First-principles data

[HSE06] KAuH2 in R-3m: computed direct band gap = 4.14 eV
[r2SCAN] ThIr4B4 in P42/n, point defect H(i): H–host binding energy for a single guest atom = -0.63 eV, V(host + one H atom) − V(host) = 1.3 Å³, change in total magnetic moment of the cell on adding one H atom = 0.00 μ_B
[VASP (PBEsol with hybrid band edges)] lithium-doped MgTe with a dopant concentration of 10^18 cm⁻³, grown at 1000 °C and anion share 0.4: decimal logarithm of the solubility in atoms per cubic centimetre = 21.48, chemical potential excess over saturation = -0.670 eV
[r2SCAN+rVV10, against HSE06's band edges] Tl2TeI6 in P21/c, point defect H(i): depth of the defect's deepest level from the nearer band edge = 0.88 eV, E_C − E_D = 0.88 eV, H_i acceptor level above the VBM = 1.34 eV
[PBE] ThB2 (thorium diboride) in P6/mmm, (11-21) surface: specific surface energy = 1.89 J/m2
[r2SCAN] Y2RhSi3 in P6/mmm: crystal density = 5.27 g/cm^3, E_hull (compound itself excluded from the hull) = -27 meV/atom, cohesive energy per atom = 5.61 eV per atom, electronic density of states at the Fermi level N(E_F) = 0.41 per eV per atom
[r2SCAN] Ba2O(CO3) in Fmm2: crystal density = 4.91 g/cm^3, E_hull (compound itself excluded from the hull) = 160 meV/atom, cohesive energy per atom = 5.67 eV per atom
[PBE] TiRu (B2) at Ru richness 0.73: avg. workfunction = 3.99 eV
[r2SCAN] ScWC2 in R-3m: net magnetization = 0.00 μB per atom
[VASP (PBEsol with hybrid band edges)] SnS, doped with 10^18.53 cm⁻³ Tl, grown at 400 °C with anion share 1 (remark: in holes, at the solubility limit): common logarithm of the doping limit per cubic centimetre = 20.21
[r2SCAN] KVO2(SeO3) in P21/c: V/N = 18.2 Å^3/atom
[PBEsol] BaNiAs in Pnma: formation enthalpy = -0.79 eV per atom